First-principles data

PtNiSn2 (Pnnm), (010) surface, 14.2 Å film / GGA-PBE / calculated E_gap 0.00 eV
Al₂CuNi (No. 123), (110) surface, thickness t = 10.4 Å / revPBE / calculated E_gap 0.00 eV
tetragonal germanium dioxide / LDA / calculated E_gap 1.98 eV; vs lab value: band gap 4.68 eV (rutile)
indium phosphide, (110) surface slab, thickness of about 8 Å, with substitution of the outermost P by As / PW91 / calculated E_gap 1.11 eV